Computed values

GaB5N4As2 [Amm2]; PET-MAD-S 1.6 (machine-learned potential) (remark: doubtful: it includes the strain energy of another functional's geometry); energy of formation -0.11 eV per atom
niobia [Cmmm]; DFT-PBEsol; energy of formation -2.71 eV per atom [experimental value: Nb2O5 (phase not stated): formation enthalpy -455.2 kcal/mol (298 K, combustion calorimetry)]
TaW2VO8 [Cmm2]; LAK (remark: doubtful: it includes the strain energy of another functional's geometry); energy of formation -2.48 eV per atom
V5BSi3 [P63/mcm]; DFT-PBE; energy of formation -0.64 eV per atom
PdCo8Fe3 [P2/m]; PET-OMat-S (machine-learned potential); energy of formation 0.02 eV per atom
Ga3GdB3 [R3m]; DFT-PBEsol; energy of formation 0.16 eV per atom
ZrPbCu2Te4 [Pm]; DFT-PBE (remark: doubtful: it includes the strain energy of another functional's geometry); energy of formation -0.35 eV per atom
lead zirconate titanate 50/50 [I4mm]; rSCAN (remark: doubtful: it includes the strain energy of another functional's geometry); energy of formation -2.62 eV per atom
ReMgSr2O6 [Fm-3m]; DFT-PBE; energy of formation -2.46 eV per atom
AlIn4Sb5 [Cm]; DFT-PBEsol; energy of formation -0.08 eV per atom
HfGeO4 [P-4m2]; DFT (r2SCAN) (remark: doubtful: it includes the strain energy of another functional's geometry); energy of formation -2.59 eV per atom
GaIn3Se3S [P3m1]; DFT-PBE (remark: doubtful: it includes the strain energy of another functional's geometry); energy of formation -0.52 eV per atom
ZnMgTe2 [P3m1]; DFT-PBEsol; energy of formation -0.52 eV per atom
BiCa2ScO6 [P4/mmm]; MACE-MPA-0 (machine-learned potential); energy of formation -2.38 eV per atom
SnGe4Si [C2]; revPBE; energy of formation 0.18 eV per atom
HfW3S4O4 [Cmmm]; DFT (LDA) (remark: doubtful: it includes the strain energy of another functional's geometry); energy of formation -1.57 eV per atom